Simulation summary

According to r2SCAN meta-GGA, ScPd14Cu (space group P4/mmm) has an imaginary part of the interband dielectric function at 3 eV of 13 and an imaginary part of the interband dielectric function at 5 eV of 6.3.
At the r²SCAN+rVV10 level, Rb3Ce2PaS6 (space group C2/m, No. 12) shows a Ce magnetic moment of 1.11 Bohr magnetons and a Pa magnetic moment of 1.13 Bohr magnetons.
According to r²SCAN+rVV10, C32H28Co3N6O10 (space group P-1) has an energy above hull (E_hull) of 164 meV/atom, a cohesive energy of 5.18 eV/atom and a mass per unit volume of 1.80 g/cm^3.
At the r2SCAN meta-GGA level, Ca8Mg2In (space group Imm2, No. 44) shows a resistivity–mean free path product along the worst axis of 33.8 ×10⁻¹⁶ Ω m².
At the HSE06 hybrid DFT level, gold(II) sulfate (space group Pbca, No. 61) shows a calculated E_g of 3.12 eV.
According to r2SCAN meta-GGA, NbNi2Zn2 (space group Cmmm, No. 65) has a Nb 4d electron count per atom (filled states) of 4.4, a Nb 4d-band center vs. E_F (occupied states) of -2.53 eV, a Ni 3d electron count per atom (filled states) of 8.9, a Ni 3d-band center vs. E_F (occupied states) of -2.06 eV, a Zn 3d electron count per atom (filled states) of 10 and a Zn 3d-band center vs. E_F (occupied states) of -7.52 eV.
At the r2SCAN meta-GGA level, TiCoPd2 (space group P4/mmm, No. 123) shows a saturation magnetization of 0.17 T and a Fermi-level spin polarization of -87 %.
According to r²SCAN+rVV10 shifted to the HSE06 gap, Dy4Te3S4 (space group C2/m) has a refractive index in the long-wavelength limit of 2.78, an optical permittivity ε_opt of 7.75, a RI at 589 nm of 3.42, a birefringence in the long-wavelength limit of 0.405, a Δn(589 nm) of 1.405 and a direct absorption onset at α = 1 μm⁻¹ of 2.09 eV.
At the r²SCAN+rVV10 level, K2PbBr6 (space group P21/c, No. 14) shows a calculated E_g of 1.11 eV.
According to r2SCAN meta-GGA, YPd2Cu (space group I4/mmm) has a reflectivity (450 nm) of 47 %, a reflectivity (550 nm) of 48 %, a reflectivity (633 nm) of 46 % and a reflectivity (650 nm) of 46 %.
At the r2SCAN meta-GGA level, Ca3Pb (space group Pm-3m) shows a mean net atomic charge of Ca from Bader analysis of 1.16 e and a mean net atomic charge of Pb from Bader analysis of -2.59 e.
At the r2SCAN meta-GGA level, Ba3In2(PO4)4 (space group P21/c, No. 14) shows a m_h* along b of 6.7 m_e, a m_h* at 4° from [10−1] of 12 m_e and a m*_h (∥ [101]) of 17 m_e.